Calculated properties

formula & symmetry & case & theory & average DOS within approximately ±0.4 eV of the Fermi level [states/eV per atom] \\
\hline
MoAl5 & R-3c & Bi substituting for Al (next to 10 Al and 2 Mo), 2.5% Bi & HSEsol & 0.253 \\